Simulation summary

HfO(OH)(g) dissociating to HfO(g) and OH(g) by CCSD(T)//ωB97X-D3(BJ) (remark: not checked against measurements) -> energy required to break the bond at T = 0 K 4.59 eV
H interstitial near the amorphous HfO2/amorphous In3GaZn2O8 interface, site in a-In3GaZn2O8 at 0.8 Å from interface no. 2, bound to 1 O in the +1 state and to 1 In in the -1 state by HSE06 (remark: one site in one model; one charge is only metastable; this method missed its lab check; includes rebonding) -> total mass-weighted displacement, +1/-1 10.3 amu^½ Å
a-Si3N4 with 4.3 NH2 sites and 4.3 NH sites per nm² of surface, C atom (in C3H9Si; bonded to 3 H and Si; one of 3 alike) of reacted SiHMe3 (split into C3H9Si (on N) and H (on Si)), coverage = 0.86/nm2 by PBEsol ΔSCF on r²SCAN+rVV10 geometries (remark: its lab check passed, but had no case like this; one small patch, and a learned potential made the glass; the surface is metastable, as it has a lower form; other products may be lower) -> C 1s core ionization energy (relative to the vacuum level of the surface with no adsorbate, calibrated using one experimental peak) 288.65 eV
non-crystalline Al2O3 carrying 7.2 OH per nm² of surface, surface Al atom (bonded to 5 O, and to Cl of the adsorbate; 2.0 Å below the adsorbate-free surface's top heavy atom) beside intact adsorbed ZrCl4, coverage = 0.90/nm2 by r²SCAN on r²SCAN+rVV10 geometries (remark: one small patch, and a learned potential made the glass; the surface is metastable, as it has a lower form; a bond of the surface opens) -> Bader effective charge of aluminum in the ground state 2.50 e, net Bader charge of the core-ionized aluminum atom, core-hole charge included 2.90 e
amorphous ternary oxide containing gallium and zinc in a mole ratio of 1 to 1, Zn atom (bonded to 4 O; 3.61 Å from the defect) at interstitial H (charge -1; as a hydroxyl; nearest metals Ga at 2.3 Å, Zn at 2.5 Å, Zn at 2.8 Å, Zn at 2.9 Å and Zn at 3.0 Å) by r²SCAN (remark: not checked against measurements; a learned potential made the glass; metals trap two of the electrons, and in HSE06 such forms are almost never as stable as charge +1; includes a lasting rearrangement of the glass; without the cell's charged background, about 0.2 eV higher per unit of positive charge; with the core hole its sign may differ) -> initial-state contribution to the Zn 1s binding energy shift from the average over Zn atoms in the defect-free film -0.10 eV, Zn 1s BE shift (initial state only, same atom, defective minus pristine) 0.22 eV
short-circuited SrVO3/BaTiO3/SrVO3 (001) capacitor with a tetragonal P4mm film and SrO-terminated electrodes, 17 cation planes thick, ending in TiO2, cubic perovskite SrVO3 strained to fit the film, abrupt single-domain model, planes counted from the interface that the polarization points away from by r²SCAN+rVV10 (remark: not checked against measurements) -> mean Bader charge per cation in cation plane 1 2.31 e, mean Bader charge per cation in cation plane 2 1.56 e, mean Bader charge per cation in cation plane 3 2.30 e, mean Bader charge per cation in cation plane 4 1.56 e, mean Bader charge per cation in cation plane 5 2.30 e, mean Bader charge per cation in cation plane 6 1.56 e
reaction BBr2I(g) → BBr2(g) + I(g) by r²SCAN-D4//ωB97X-D3(BJ) (remark: not checked against measurements) -> energy required to break the bond at T = 0 K 3.26 eV
Ru(cyclo[CH2CHCHCHCHCH])(CO)3 adsorbed on Ru(0001) precovered with 7.5 CO per nm², surface cell area 1.59 nm² by r²SCAN+rVV10//rev-vdW-DF2 (remark: the same calculation in rev-vdW-DF2 missed its lab check on clean surfaces) -> formation energy relative to Ru(s), CH4(g), H2O(g) and H2(g) 10.36 eV
the fcc Cu(111) / 6.8 O atoms per nm² / hcp Ru(0001) junction, listed from the bottom up, matched at 13:12 surface cells, strained by up to 1.4%, each crystal's close-packed rows turned from the last one's by 16° by r²SCAN + Landauer transport (remark: this method missed its lab check on sharp joins of pure metals; an idealized interface; a lower structure may exist) -> areal resistance 1.34 fΩ m², mean electron reflectance for upward incidence from the lower Cu 56.6 %, mean electron reflectance for downward incidence from the upper Ru 72.2 %, area-normalised Landauer conductance, G/A 0.4817 ×10¹⁵ S/m²
amorphous In-Ga-Zn oxide (In:Ga:Zn = 5:1:3), O atom (bonded to 2 In and 2 Zn at 1.91 to 2.50 Å), defect-free, quenched sample 4 by r²SCAN with semicore states (remark: such values missed their lab check; a learned potential made the glass) -> oxygen-17 quadrupolar coupling C_Q -2.67 MHz
boron nitride (F-43m), P substituting for B, q = +2 by PBEsol -> isotropic on-site force constant of P 54.2 eV/Å²
clean β-Ga2O3(010), ligand transfer O* + CCl4 → O-CCl3* + Cl*, which hands Cl to a top Ga atom (originally bonded to 3 O), 1.37 nm² surface cell by r²SCAN+rVV10 (remark: not checked against measurements; its electronic state is in doubt; the path was followed in a higher electronic state; the surface is metastable, as it has a lower form) -> energy barrier from the adsorbed state 0.43 eV, TS energy relative to separated reactants -0.49 eV, reverse barrier 2.50 eV, overall energy barrier (largest energy rise from any state to any later state) 0.43 eV
rhombohedral LaAlO3 (R-3c), C migration by the interstitial mechanism, path: the lowest for long-range travel within one plane, charge +4 by r²SCAN (remark: rough, as the host's stress is far from linear; a rival form or path lies close; depends on the cell's size; not checked against measurements) -> migration volume ΔVm = ∂Em/∂P 3.7 Å3, dE_m/dε for in-plane biaxial strain, (001) plane (ε > 0 in tension) 130 meV/%, (∂Em/∂ε)_min over orientations, uniaxial stress along [100], tension positive -37 meV/%, largest (most positive) strain coefficient of the migration energy among orientations, under uniaxial tension along [100] 154 meV/%
hydroxylated m-ZrO2(-111) slab carrying 4.5 bridging OH per nm², reaction OH* + BuSH → SBu* + H2O (BuSH = butanethiol), 1.33 nm² supercell by r²SCAN+rVV10 -> Zr-S distance of the bond formed in the reaction, in the product geometry 2.70 Å
gaseous SnH2Et, name: ethyldihydridotin by ωB97X-D3(BJ) -> zero-point energy 2.114 eV
gaseous InCl3(NCMe), NCMe: acetonitrile by PBE0-D3(BJ) -> In-L bond length (L bound through Cl) 2.324 Å, In-L bond length (L bound through N) 2.289 Å, IAO partial charge of the central In atom 0.99 e, net atomic charge of the central indium atom by Bader partitioning 1.70 e
amorphous ternary oxide containing indium and gallium in a mole ratio of 3 to 1, In atom (neighbours O at 2.10, 2.11, 2.12, 2.15 and 2.22 Å; nearest metal In at 3.16 Å; 2.55 Å from the defect) at an O vacancy (charge +1; the missing O was bonded to 4 In; nearest metals In at 2.0 Å, In at 2.3 Å, In at 2.6 Å, In at 3.4 Å and In at 3.9 Å) by LAK on r²SCAN geometries (remark: not checked against measurements; a learned potential made the glass; it may ionize in a larger cell; the isotropic part lacks core polarization; this form is never the stable one in HSE06) -> ¹¹⁵In isotropic hyperfine coupling constant 166 MHz, A_min(¹¹⁵In) (hyperfine principal value of smallest magnitude) 154 MHz, A_mid(¹¹⁵In) (hyperfine principal value of intermediate magnitude) 155 MHz, ¹¹⁵In hyperfine coupling tensor principal component (largest in magnitude) 188 MHz
[Pt(NH3)(H2O)3]²⁺(aq) ⇌ [Pt(NH3)(OH)(H2O)2]⁺(aq) + H⁺(aq) by LC-ωPBE-D3(BJ)/SMD//B3LYP-D4 with no outer waters and a literature proton hydration energy (remark: the same calculation in ωB97M-V/SMD missed its lab check; the method's mean absolute error on like measurements is 4.1 log units) -> pKa (25 °C) 1.4
H_Ti in TiSi2(111) (C54 phase, Si-terminated, site depth 4.7 Å), axes a < b < c, H sits at the side of the vacancy, whose formation is included by BEEF-vdW on rescaled rev-vdW-DF2 geometries (remark: the same calculation in rev-vdW-DF2 missed its lab check on pure metals; the clean surface is partly reconstructed) -> substitution energy (H taken from gaseous ½ H2, Ti returned to solid Ti) 4.13 eV
CuAl2 (I4/mcm), Cu-Al divacancy by r²SCAN (remark: not checked against measurements; a lower path may exist) -> ΔVm for basal-plane hops 4.0 Å3, Vineyard prefactor of the jump rate, basal-plane hop 3.6 THz, unstable-mode frequency (magnitude) at the saddle point for a jump in the ab plane 3.5 THz
indium monoarsenide, Sb substituting for As, neutral, defect concentration 1 × 10²⁰ cm⁻³ by HSE06 (partly with r²SCAN force constants) + T-matrix and Boltzmann transport (remark: the same calculation in r2SCAN missed its lab check) -> κ_lat at room temperature with the defects modeled as pure mass disorder 24.5 W/(m K), κL (300 K, defect IFC perturbation only) 25.5 W/(m K)
amorphous HfO2 with 6.7 OH per nm², reaction MoO2Br2 → MoO2Br* + Br*, 1.19 nm² cell by r²SCAN+rVV10 (remark: this method missed its lab check on barriers; a lower path may exist; one patch of a glass that a learned potential made; other bonds change too; the saddle may be that of another motion) -> reaction barrier from the adsorbed state 0.66 eV, TS energy relative to separated reactants -1.36 eV
Be-alloyed rock-salt MgO containing 4 Be in place of Mg per 16 formula units, one quasi-random cell, (001) film clamped to the lattice of TiN, space group P1, pseudocubic axes a ≤ b, single domain at 0 K and fixed strain by PBEsol (remark: not checked against measurements; r2SCAN+rVV10 misses the rise in permittivity seen in real (Be,Mg)O films) -> large-signal out-of-plane permittivity over ±1 MV/cm 10.0, electric-field-induced polarisation normal to the film plane at 1 MV/cm 0.80 μC/cm2, energy-storage density W at 1 MV/cm normal to the film 0.40 J/cm³
gaseous RuCpEt(CO)2, name: dicarbonyl(cyclopentadienyl)(ethyl)ruthenium by ωB97X-D3(BJ) -> stockholder (Hirshfeld) charge on Ru 0.33 e, cyclopentadienyl Hirshfeld charge q(Cp) -0.02 e, ethyl ligand charge (Hirshfeld) -0.17 e, Hirshfeld charge q(CO) of each carbonyl ligand -0.07 e